Simulation summary

When the Zr_Co defect 0.2 Å beneath the Al/Co-terminated (110) surface of CoAl is calculated with r2SCAN+rVV10 on rescaled rev-vdW-DF2 geometries (remark: the same calculation in rev-vdW-DF2 missed its lab check on pure metals; the slab may have a lower magnetic state), the substitution energy ΔE_sub (Zr source: solid Zr, Co sink: bulk ferromagnetic Co) is 0.25 eV and the energy change on moving the impurity to this site from an equivalent site 4.1 Å below the surface is -2.92 eV.
When S substituting for one Mo atom at a depth of 1.2 Å in Si-terminated hexagonal MoSi2(10-11) (S moves off-site on relaxation) is calculated with RPBE on rescaled rev-vdW-DF2 geometries (remark: the same calculation in rev-vdW-DF2 missed its lab check on pure metals), the formation energy of substitutional S on the Mo site relative to H2S(g) − H2(g) and Mo(s) is 1.13 eV and the energy change on moving the impurity to this site from an equivalent site 4.6 Å below the surface is -3.26 eV.
When the Ir_Ni defect 0.7 Å beneath the Si-terminated (111) surface of NiSi2 is calculated with RPBE on rescaled rev-vdW-DF2 geometries (remark: the same calculation in rev-vdW-DF2 missed its lab check on pure metals), the substitution energy ΔE_sub (Ir source: solid Ir, Ni sink: bulk ferromagnetic Ni) is -0.56 eV and the energy change on moving the impurity to this site from an equivalent site 3.8 Å below the surface is 0.18 eV.
When Sc substituting for one Al atom at a depth of 4.4 Å in Al/Ir-terminated IrAl(110) is calculated with RPBE on rescaled rev-vdW-DF2 geometries (remark: the same calculation in rev-vdW-DF2 missed its lab check on pure metals), the ΔE_sub (Sc from Sc(s), Al to Al(s)) is 0.07 eV.
We ran r2SCAN+rVV10 on rescaled rev-vdW-DF2 geometries on Pt substituting for one Ni atom at a depth of 3.3 Å in Ni/Si-terminated NiSi(010) (axes chosen so that b < a < c) (remark: the same calculation in rev-vdW-DF2 missed its lab check on pure metals) and found that its substitution energy ΔE_sub (Pt source: solid Pt, Ni sink: bulk ferromagnetic Ni) is -0.28 eV and its energy change on moving the impurity to this site from an equivalent site 5.0 Å below the surface is -0.01 eV.
When one hydrogen atom replacing aluminum in the outermost plane of the aluminum-terminated (110) face of gamma-TiAl (indices of the four-atom cell, H sits at the side of the vacancy, whose formation is included) is calculated with rev-vdW-DF2 (remark: this method missed its lab check on pure metals), the substitutional formation energy of H on the Al site relative to ½ H2(g) and bulk Al is 0.69 eV and the energy change on moving the impurity to this site from an equivalent site 5.5 Å below the surface is -1.30 eV.
We ran rev-vdW-DF2 on Pd in place of one Rh atom 4.3 Å below the Rh(111) surface (remark: this method missed its lab check on pure metals) and found that its ΔE_sub (Pd from Pd(s), Rh to Rh(s)) is 0.30 eV.
When Pd substituting for one Ni atom 2.0 Å beneath the (111) surface of ferromagnetic Ni is calculated with BEEF-vdW on rescaled rev-vdW-DF2 geometries (remark: the same calculation in rev-vdW-DF2 missed its lab check on pure metals), the substitution energy ΔE_sub (Pd source: solid Pd, Ni sink: bulk ferromagnetic Ni) is 0.34 eV and the energy change on moving the impurity to this site from an equivalent site 4.0 Å below the surface is 0.06 eV.
When Sc substituting for one Ru atom at a depth of 4.6 Å in Ru(10-10) is calculated with rev-vdW-DF2 (remark: this method missed its lab check on pure metals), the ΔE_sub (Sc from Sc(s), Ru to Ru(s)) is -0.35 eV.
When Ir_Si in TaSi2(10-12) (Si termination, depth 4.2 Å) is calculated with RPBE on rescaled rev-vdW-DF2 geometries (remark: the same calculation in rev-vdW-DF2 missed its lab check on pure metals), the ΔE_sub (Ir from Ir(s), Si to Si(s)) is 1.15 eV.
We ran RPBE on r2SCAN geometries on substitutional silicon on an iridium site in a-Ir45Ta55 (avg. over sites) (remark: not checked against measurements; a learned potential made the glass; only 2 sites gave a value) and found that its E_f of the substitutional defect relative to bulk Si and bulk Ir is 0.27 eV.
When the Si-terminated C49-TiSi2(021) surface with one Si atom 5.4 Å below it replaced by H (axes a < c < b, H sits at the side of the vacancy, whose formation is included) is calculated with RPBE on rescaled rev-vdW-DF2 geometries (remark: the same calculation in rev-vdW-DF2 missed its lab check on pure metals; the real surface would probably be partly covered by its own adatoms), the substitutional formation energy of H on the Si site relative to ½ H2(g) and bulk Si is 1.50 eV.